When the reaction O-H* + Hf(MeCp)2Me(OMe) → O-Hf(MeCp)2Me* + MeOH (Hf(MeCp)2Me(OMe) = methoxo(methyl)bis(methylcyclopentadienyl)hafnium) on SiO2(101) (α-cristobalite, 4.9 single SiOH/nm²) (surface cell area 1.63 nm², p = 10 Pa) is calculated with transition-state theory on ωB97M-V//r²SCAN+rVV10 (remark: r2SCAN+rVV10 missed its lab check on sticking probabilities), the Arrhenius activation energy of the reaction from the adsorbed state (250 °C) is 0.32 eV, the log10 of the rate constant of the reaction from the adsorbed state in s⁻¹ (250 °C) is 7.7, the log10 of the reverse rate constant in s⁻¹ (250 °C) is 3.6 and the log10 of the reaction probability per collision (250 °C) is -1.4.
We ran transition-state theory on rev-vdW-DF2//r²SCAN+rVV10 on the reaction Mo(CO)6 → Mo(CO)5* + CO* at a full inhibitor layer of 2,2,6,6-tetramethyl-3,5-heptanedione (enol) (bound by Hthd → C11H19O2* + ½ H2; 1.7 per nm²) on clean TiN(100) surface (surface cell area 1.78 nm², p = 10 Pa) (remark: not checked against measurements; an unconfirmed saddle; its electronic state is in doubt; with estimated vibrations) and found that its Arrhenius activation energy of the reaction from the adsorbed state (250 °C) is 0.97 eV, its log10 of the rate constant of the reaction from the adsorbed state in s⁻¹ (250 °C) is 1.3 and its log10 of the forward rate per site in s⁻¹, ignoring the reverse reaction (250 °C) is -8.2.
We ran transition-state theory on optB88-vdW//r²SCAN+rVV10 on the reaction [C6H6N]* + Hf(OiPr)4 → OiPr* + [C6H6N]Hf(OiPr)3 (Hf(OiPr)4 = tetraisopropoxohafnium) at a full inhibitor layer of aniline (bound by aniline + OH* → C6H6N* + H2O; 4.2 per nm²), less one molecule per cell, on amorphous HfO2 surface bearing 6.7 OH groups per nm² (surface cell area 1.19 nm², p = 10 Pa) (remark: not checked against measurements; crowded by its periodic images; from a constrained structure, not a true saddle; one patch of a glass that a learned potential made; with estimated vibrations) and found that its Arrhenius activation energy of the reaction from the adsorbed state (250 °C) is 0.58 eV and its log10 of the rate constant of the reaction from the adsorbed state in s⁻¹ (250 °C) is 3.6.
When the reaction HfCp2Me2 → C12H15Hf* + H* (by C-H scission; HfCp2Me2 = bis(cyclopentadienyl)dimethylhafnium) at a full inhibitor layer of (dimethylamino)trimethylsilane (bound by SiMe3(NMe2) → SiC5H14N* + ½ H2; 1.9 per nm²) on bare Ru(0001) (1.57 nm² cell, gas at 10 Pa) is calculated with transition-state theory on optB88-vdW//r²SCAN+rVV10 (remark: not checked against measurements; the inhibitors move aside, over an unknown barrier; with estimated vibrations), the Arrhenius activation energy of the reaction from the adsorbed state (250 °C) is 0.42 eV, the log10 of the rate constant of the reaction from the adsorbed state in s⁻¹ (250 °C) is 6.5, the log10 of the reverse rate constant in s⁻¹ (250 °C) is 4.6 and the log10 of the reaction probability per collision (250 °C) is -5.1.
We ran transition-state theory on optB88-vdW//r²SCAN+rVV10 on the reaction Si(OH)(OtBu)3 → Si(OtBu)3* + OH* (Si(OH)(OtBu)3 = tris(tert-butoxy)(hydroxy)silane) at a full inhibitor layer of butanethiol (bound by BuSH → C4H9S* + ½ H2; 6.1 per nm²) on clean (110) facet of W (surface cell area 1.48 nm², p = 10 Pa) (remark: not checked against measurements; a surface atom is drawn up, over an unknown barrier; from a constrained structure, not a true saddle; its electronic state is in doubt; with estimated vibrations) and found that its Arrhenius activation energy of the reaction from the adsorbed state (250 °C) is 9.78 eV, its log10 of the rate constant of the reaction from the adsorbed state in s⁻¹ (250 °C) is -82.8 and its log10 of the reaction probability per collision (250 °C) is -95.1.
When the reaction O-H* + MoO2Cl2 → O-MoO2Cl* + HCl at a full inhibitor layer of pyridine (bound by pyridine → C5H4N* + H*; 2.0 per nm²) on amorphous MoO3 surface bearing 4.1 OH groups per square nanometer, a model of the native oxide on Mo metal (surface cell area 1.46 nm², p = 10 Pa) is calculated with transition-state theory on HSE06-D3(BJ)//r²SCAN+rVV10 (remark: not checked against measurements; a structure isn't fully relaxed; from a constrained structure, not a true saddle; its electronic state is in doubt; one patch of a glass that a learned potential made; with estimated vibrations), the Arrhenius activation energy of the reaction from the adsorbed state (400 °C) is 0.71 eV and the log10 of the rate constant of the reaction from the adsorbed state in s⁻¹ (400 °C) is 7.4.
We ran transition-state theory on rev-vdW-DF2//r²SCAN+rVV10 on the reaction Ru(C6H6)(chd) → C12H13Ru* + H* (by C-H scission; Ru(C6H6)(chd) = (benzene)(1,3-cyclohexadiene)ruthenium) on clean (111) facet of Cu (surface cell area 0.88 nm², p = 10 Pa) (remark: this method missed its lab check on sticking probabilities) and found that its Arrhenius activation energy of the reaction from the adsorbed state (250 °C) is 0.79 eV, its log10 of the rate constant of the reaction from the adsorbed state in s⁻¹ (250 °C) is 5.0, its log10 of the reverse rate constant in s⁻¹ (250 °C) is 6.2 and its log10 of the reaction probability per collision (250 °C) is -6.5.
When the reaction MoCl5 → MoCl4* + Cl* at a full inhibitor layer of (dimethylamino)dimethyl(3,3,3-trifluoropropyl)silane (bound by SiMe2(C2H4CF3)(NMe2) + H* → SiC5H10F3* + C2H7N; 1.8 per nm²) on amorphous Al2O3 surface bearing 7.2 OH groups per nm² (surface cell area 1.11 nm², p = 10 Pa) is calculated with transition-state theory on rev-vdW-DF2//r²SCAN+rVV10 (remark: not checked against measurements; an unconfirmed saddle; one patch of a glass that a learned potential made; other bonds change too; the slab has a lower form; with estimated vibrations), the Arrhenius activation energy of the reaction from the adsorbed state (400 °C) is 0.93 eV, the log10 of the rate constant of the reaction from the adsorbed state in s⁻¹ (400 °C) is 6.3 and the log10 of the forward rate per site in s⁻¹, ignoring the reverse reaction (400 °C) is -5.3.